{"formula": "In2HfO5", "case": "(001) slab, about 11 Å thick (on the ordered crystal's own axes), with Ga for the outermost In", "xc": "rev-vdW-DF2", "calculated E_g (direct) [eV]": 2.219}